Calculated properties

GW (G0W0 from PBE) run on trigonal AlGaN2 (P3m1), -1.5% uniaxial strain along [11-20] finished: calculated lowest direct band-gap energy E_dir = 4.444 eV